* NbLiTe2 in P-3m1: r²SCAN, from the optical spectrum plasma frequency ωp of the free electrons 2.15 eV
* Al2Pt2K in I4/mmm: r²SCAN+rVV10 mean atomic volume 20 Å³/atom
* NaAg3Se2 in P-3m1: r²SCAN formation energy -0.4 eV per atom
* InPd2Th2 in P4/mbm: r²SCAN solar absorptance of a flat surface 41 %, negative of the ratio of the real to the imaginary part of the permittivity at 633 nm 0.09, reflectance (633 nm) 55 %, visible light transmittance of a film 10 nm thick 26 %
* Ga5IrU in P4/mmm: r²SCAN maximum local moment m_max 2.21 μB, saturation magnetic polarisation Js 0.00 T, magnitude of the spin polarization at the Fermi level 0.0 %, energetic preference for ferromagnetism over the lowest-lying alternative ordering -117 meV per magnetic atom
* HgLaI3Br2 in Pm: r²SCAN+rVV10 CBM effective mass 0.62 mₑ
* Rb2Y2W3O13 in C2/c: r²SCAN mean atomic volume 20 Å³/atom
* sodium tricyanomethanide in P-1: r²SCAN (remark: without LO-TO splitting) maximum zone-center phonon frequency (no LO-TO splitting) 2303 cm^-1